Computed values

When a neutral N-on-C antisite in Cs2FeNiC6N6 (space group Fm-3m, #225) (32-atom cell, from the pure elements) is calculated with r2SCAN+rVV10, the defect formation energy is 1.43 eV.
When Fe substituting for Os in OsClBr3 (space group Cc) (1 in 6) is calculated with DFT-HSE06, the theoretical widest gap near the Fermi level is 0.418 eV, the theoretical gap between filled and empty levels is 0.418 eV, the net spin moment of the cell is 16 μB and the largest spin moment on one atom is 3.986 μB.
We ran DFT-PBEsol on Pt2PdZn4 (space group I4/mmm) and found that its density of states within about 0.4 eV of the Fermi level is 0.284 states/eV per atom.
We ran r2SCAN+rVV10 on a neutral Sr vacancy in SrPb3S4 (space group Cmmm, #65) (32-atom cell, from the pure elements) and found that its defect formation energy is 6.69 eV.
We ran DFT-PBEsol on a Co-on-Ta substitution (site 2 of 2) in 6R-tantalum(IV) selenide (1 in 8) (remark: doubtful: it includes the strain energy of another functional's geometry) and found that its substitution energy is 2.00 eV.
When MgHg2Se3 (100) (space group Imm2, #44) (10.8 Å film) is calculated with DFT-HSE06, the ionization potential is 6.12 eV.
When a freestanding sheet of CuC4N2H4Cl2 is calculated with DFT-PBEsol, the ionization potential is 5.30 eV.
When the (100) surface of K2NaNbSe4 (space group I-42m) (12.0 Å film) is calculated with DFT-PBEsol, the surface energy is 0.20 J/m².